First-principles data

Compound; Space group; System; Method; Remark; Result
W-W contact between bcc (110) faces with interfacial Si at 12.3 at/nm²; -; listed from the bottom up, close-packed rows parallel; RPBE; "the same calculation in r2SCAN missed its lab check; an idealized interface"; work of separation for the easiest cleavage plane 3.23 J/m^2
single gas-phase pair of neutral Be and Co atoms; -; lowest electronic state found, classical scattering by the repulsive part of the potential, Be striking Co at rest, by laboratory energy; scalar-relativistic r²SCAN; not checked against measurements; "nuclear contribution to the stopping cross section at 115 eV 42.5 eV Å²; nuclear contribution to the stopping cross section at 346 eV 69.5 eV Å²; nuclear contribution to the stopping cross section at 1153 eV 97.9 eV Å²; nuclear contribution to the stopping cross section at 3459 eV 117 eV Å²"
Hf0.75Zr0.25O2 (polar orthorhombic Pca2₁) doped with Sr on 3.12% of the cation sublattice and charge-balanced by vacancies on 1.56% of O sites; -; stress-free, one quasi-random Hf23Zr8SrO63 cell; r²SCAN+rVV10; -; "mean Bader charge on Sr atoms 1.59 e; mean Bader charge on Hf atoms 2.73 e; mean Bader charge on Zr atoms 2.68 e; mean Bader charge on O atoms -1.36 e"
gas-phase reaction Zr(MeCp)2Me(OMe) + H2O → Zr(MeCp)2Me(OH) + MeOH; -; -; PBE0-D3(BJ); not checked against measurements; "heat of reaction at 298 K (ΔH, negative if exothermic) 12.8 kJ/mol; entropy change of the reaction at 298 K and 1 bar 13 J/(mol K)"
Si2N2O; -; recoiling O atom, sinoite structure, axes c < b < a, bonded to 2 Si, 200-atom cell at 0 K, kicked along [0.31 -1 -0.4], 80° from pointing at a bonded neighbour, on a line that passes 0.8 Å from the N atom 4.1 Å ahead, one trajectory after a recoil of 13.1 eV; PBEsol on r²SCAN geometries; not checked against measurements; maximum potential energy along the trajectory relative to the perfect crystal 10.08 eV
gas-phase dissociative electron attachment e⁻ + Rh(hfac)(cod) → Rh(cod)⁻ + hfac; -; cod: 1,5-cyclooctadiene, hfac: hexafluoroacetylacetonato; r²SCAN-D4//ωB97X-D3(BJ); "not checked against measurements; a ground state's spin is unsure"; thermodynamic energy threshold E_thr at 0 K 4.74 eV
CoSi; P213; Si on Co's site; r²SCAN + defect scattering theory; "not checked against measurements; only the initial slope, as a whole at.% may add far less; may not be converged with the cell's size"; specific residual resistivity (dilute limit) 2890 μΩ cm per at.%
ZrCp(NMe2)3 adsorbed on bare CoSi2(111), ending in a Si-Co-Si trilayer; -; coverage 0.91 per nm², intact; rev-vdW-DF2; -; shortest N_ads–Si_surf bond distance 1.88 Å
decomposition of adsorbed Mo(NH2)I2 to adsorbed MoI2 and NH2 over the Mo/N-terminated (001) surface of β-Mo2N; -; -; optB88-vdW//rev-vdW-DF2; "this method puts whole depositions too far uphill; the program warned about an electronic state"; reaction energy for separately adsorbed reactants and products 0.38 eV
zinc-blende Ge0.5Si0.5; -; Sn substituting for Ge, ordered model, neutral, 1e20 defects/cm³; HSE06 (partly with r²SCAN force constants) + T-matrix and Boltzmann transport; "the same calculation in r2SCAN missed its lab check; the real, disordered material conducts heat much less well"; "mean inverse phonon lifetime at 0.5 THz from the defect mass difference alone 0.0039 ns⁻¹; mean inverse phonon lifetime at 1 THz from the defect mass difference alone 0.073 ns⁻¹; mean inverse phonon lifetime at 1.5 THz from the defect mass difference alone 0.50 ns⁻¹; mean inverse phonon lifetime at 2 THz from the defect mass difference alone 3.0 ns⁻¹; mean inverse phonon lifetime at 3 THz from the defect mass difference alone 32 ns⁻¹; mean inverse phonon lifetime at 4 THz from the defect mass difference alone 17 ns⁻¹"
the gas-phase dissociative ionization e⁻ + AcOnBu → nBu⁺ (rearranged) + OAc + 2 e⁻; -; parent molecule: butyl acetate; r²SCAN-D4//ωB97X-D3(BJ); -; thermodynamic energy threshold E_thr at 0 K 10.37 eV
SnMo6Se8; R-3; r2SCAN structure; r²SCAN + spin-orbit coupling; -; Fermi velocity averaged over the Fermi surface 1.83 ×10⁵ m/s